With LAK on r2SCAN geometries, we obtain for a Ga atom (bonded to 4 O; 3.65 Å from the defect) at interstitial H (charge +1; as a hydroxyl; nearest metals In at 2.7 Å, Zn at 2.8 Å, In at 2.8 Å, In at 3.1 Å and In at 3.1 Å) in amorphous InGaZnO4 (cooled at 270 K/ps) (remark: such values missed their lab check; a learned potential made the glass; includes a lasting rearrangement of the glass) a ⁷¹Ga C_Q of 17.2 MHz.
With r2SCAN with semicore states, we obtain for a Ga atom (bonded to 5 O at 1.88 to 2.02 Å) in glassy Ga2O3 (defect-free, quenched sample 4) (remark: such values missed their lab check; a learned potential made the glass) a ⁷¹Ga C_Q of -11.6 MHz.
Calculations on a Ga atom (bonded to 4 O at 1.80 to 1.93 Å) (the higher in coupling of 2 such) in non-crystalline Ga-Zn oxide of metal composition Ga:Zn = 2:1 (defect-free, quenched sample 2) with HSE06 on r2SCAN geometries (remark: such values missed their lab check; a learned potential made the glass) yield a ⁷¹Ga C_Q of 13.5 MHz.
Calculations on a Ga atom (bonded to 4 O at 1.82 to 1.87 Å) in amorphous In-Ga-Zn-O (In:Ga:Zn = 10:1:1) (defect-free, quenched sample 1) with LAK on r2SCAN geometries (remark: such values missed their lab check; a learned potential made the glass) yield a ⁷¹Ga C_Q of -14.2 MHz.
Calculations on a Ga atom (neighbours O at 1.85, 1.86 and 1.87 Å; H at 1.57 Å; nearest metal Ga at 3.03 Å; 1.57 Å from the defect) at interstitial H (charge -1; as H on metal; nearest metals Ga at 1.6 Å, Ga at 2.4 Å, Zn at 2.4 Å, Ga at 2.8 Å and Zn at 2.9 Å) in amorphous In-Ga-Zn-O (In:Ga:Zn = 1:3:2) with LAK on r2SCAN geometries (remark: such values missed their lab check; a learned potential made the glass; usually not the lowest form at this charge; includes a lasting rearrangement of the glass) yield a ⁷¹Ga C_Q of -18.2 MHz and an electric field gradient asymmetry parameter of 0.63.
With r2SCAN meta-GGA, we obtain for a Ga atom (bonded to 4 O; 2.48 Å from the defect) at an O vacancy holding two H (charge 0; as two H on metals; the missing O was bonded to 1 In, 1 Ga and 2 Zn; nearest metals Ga at 1.8 Å, Zn at 1.8 Å, Zn at 2.5 Å, In at 2.9 Å and Zn at 3.5 Å) in amorphous In-Ga-Zn-O (In:Ga:Zn = 1:3:6) (remark: such values missed their lab check; a learned potential made the glass; includes a lasting rearrangement of the glass; the sign means little, as η is near 1) a ⁷¹Ga C_Q of -16.8 MHz and an electric field gradient asymmetry parameter of 0.93.
With r2SCAN meta-GGA, we obtain for a Ga atom (with a share of the trapped electrons; neighbours O at 1.87, 2.00, 2.04 and 2.08 Å; nearest metal In at 2.64 Å; 1.99 Å from the defect) at an O vacancy (charge 0; the missing O was bonded to 1 In and 2 Ga; nearest metals Ga at 2.0 Å, In at 2.0 Å, Ga at 2.7 Å, Ga at 3.2 Å and In at 3.5 Å) in non-crystalline In-Ga oxide of metal composition In:Ga = 3:1 (remark: such values missed their lab check; a learned potential made the glass) a ⁷¹Ga C_Q of -10.4 MHz and an electric field gradient asymmetry parameter of 0.18.
Calculations on a Ga atom (bonded to 4 O; 2.62 Å from the defect) at interstitial H (charge -1; as a hydroxyl; nearest metals Ga at 2.5 Å, Ga at 2.6 Å, In at 2.7 Å, In at 2.7 Å and In at 2.8 Å) in amorphous In-Ga-Zn oxide (In:Ga:Zn = 2:1:1) with r2SCAN meta-GGA (remark: such values missed their lab check; a learned potential made the glass; metals trap two of the electrons, and in HSE06 such forms are almost never as stable as charge +1; includes a lasting rearrangement of the glass) yield a ⁷¹Ga C_Q of 11.6 MHz and an electric field gradient asymmetry parameter of 0.54.
With LAK on r2SCAN geometries, we obtain for a Ga atom (bonded to 4 O; 3.99 Å from the defect) at interstitial H (charge +1; as a hydroxyl; nearest metals Zn at 2.3 Å, Zn at 2.4 Å, Zn at 2.5 Å, Zn at 2.8 Å and Zn at 3.2 Å) in non-crystalline Ga-Zn oxide of metal composition Ga:Zn = 1:1 (remark: such values missed their lab check; a learned potential made the glass) a ⁷¹Ga C_Q of -20.4 MHz.
With r2SCAN meta-GGA, we obtain for a Ga atom (bonded to 5 O; 3.70 Å from the defect) at an O vacancy holding two H (charge +2; as one H on metal and a hydroxyl; the missing O was bonded to 3 Ga; nearest metals Ga at 2.0 Å, Ga at 2.2 Å, Ga at 2.6 Å, Ga at 3.2 Å and Ga at 3.4 Å) in amorphous In-Ga oxide (In:Ga = 1:5) (remark: such values missed their lab check; a learned potential made the glass) a ⁷¹Ga C_Q of 20.1 MHz and an electric field gradient asymmetry parameter of 0.88.
Calculations on a Ga atom (bonded to 4 O; 2.82 Å from the defect) at interstitial H (charge +1; as a hydroxyl; nearest metals In at 2.4 Å, Ga at 2.5 Å, Ga at 2.6 Å, Ga at 2.8 Å and Ga at 3.0 Å) in amorphous In-Ga-Zn-O (In:Ga:Zn = 1:4:1) with r2SCAN meta-GGA (remark: such values missed their lab check; a learned potential made the glass) yield a ⁷¹Ga C_Q of -17.5 MHz and an electric field gradient asymmetry parameter of 0.47.
Calculations on a Ga atom (bonded to 5 O at 1.82 to 2.17 Å) in amorphous Ga-Zn oxide (Ga:Zn = 5:1) (defect-free, quenched sample 1) with LAK on r2SCAN geometries (remark: such values missed their lab check; a learned potential made the glass) yield a ⁷¹Ga C_Q of -17.6 MHz.
Calculations on a Ga atom (with a share of the trapped electrons; neighbours O at 1.85, 1.87 and 1.90 Å; nearest metal In at 2.79 Å; 1.66 Å from the defect) at an O vacancy holding one H (charge -1; as H on metal; the missing O was bonded to 4 In; nearest metals Ga at 1.7 Å, In at 1.7 Å, In at 1.8 Å, In at 3.2 Å and Zn at 3.6 Å) in amorphous In-Ga-Zn oxide (In:Ga:Zn = 4:1:1) with LAK on r2SCAN geometries (remark: such values missed their lab check; a learned potential made the glass; it may ionize in a larger cell; metals trap two of the electrons, and in HSE06 such forms are almost never as stable as charge +1; the sign means little, as η is near 1) yield a ⁷¹Ga C_Q of -10.2 MHz and an electric field gradient asymmetry parameter of 0.93.
Calculations on a Ga atom (bonded to 4 O; 3.44 Å from the defect) at an O vacancy holding one H (charge +1; as H on metal; the missing O was bonded to 2 In and 2 Zn; nearest metals Zn at 1.9 Å, In at 2.1 Å, In at 2.5 Å, Zn at 3.0 Å and Ga at 3.4 Å) in amorphous In-Ga-Zn-O (In:Ga:Zn = 1:1:2) with r2SCAN meta-GGA (remark: such values missed their lab check; a learned potential made the glass) yield a ⁷¹Ga C_Q of 16.1 MHz and an electric field gradient asymmetry parameter of 0.57.
With r2SCAN meta-GGA, we obtain for a Ga atom (bonded to 4 O; 3.92 Å from the defect) at interstitial H (charge +1; as a hydroxyl; nearest metals Ga at 2.4 Å, In at 2.6 Å, In at 2.7 Å, In at 2.9 Å and In at 3.0 Å) in amorphous In-Ga-Zn-O (In:Ga:Zn = 1:2:1) (remark: such values missed their lab check; a learned potential made the glass) a ⁷¹Ga C_Q of -10.4 MHz and an electric field gradient asymmetry parameter of 0.84.
Calculations on a Ga atom (bonded to 5 O; 3.82 Å from the defect) at an O vacancy (charge +2; the missing O was bonded to 3 In and 1 Zn; nearest metals In at 2.4 Å, In at 2.5 Å, In at 2.6 Å, Zn at 2.8 Å and In at 3.5 Å) in amorphous In-Ga-Zn-O (In:Ga:Zn = 3:1:2) with r2SCAN meta-GGA (remark: such values missed their lab check; a learned potential made the glass) yield a ⁷¹Ga C_Q of -13.3 MHz and an electric field gradient asymmetry parameter of 0.20.
Calculations on a Ga atom (bonded to 5 O; 3.28 Å from the defect) at interstitial H (charge -1; as H on metal; nearest metals In at 1.9 Å, In at 1.9 Å, Zn at 3.0 Å, Ga at 3.3 Å and In at 3.4 Å) in amorphous In-Ga-Zn-O (In:Ga:Zn = 2:2:1) with HSE06 on r2SCAN geometries (remark: such values missed their lab check; a learned potential made the glass; usually not the lowest form at this charge; the sign means little, as η is near 1) yield a ⁷¹Ga C_Q of -19.0 MHz.
Calculations on a Ga atom (bonded to 4 O; 3.63 Å from the defect) at interstitial H (charge -1; as H on metal; nearest metals Ga at 1.6 Å, Zn at 1.7 Å, Ga at 2.5 Å, Ga at 3.0 Å and In at 3.0 Å) in amorphous In-Ga-Zn-O (In:Ga:Zn = 2:3:1) with LAK on r2SCAN geometries (remark: such values missed their lab check; a learned potential made the glass; usually not the lowest form at this charge; includes a lasting rearrangement of the glass) yield a ⁷¹Ga C_Q of -13.4 MHz.